## Mo5Sc (Cmmm)
PBEsol results
cell volume per atom: 15.8 Å³/atom